[GGA-PBE] HfPtS4, two-dimensional (2D) nanosheet, under an in-plane biaxial strain of +0.5%: ionisation energy = 6.01 eV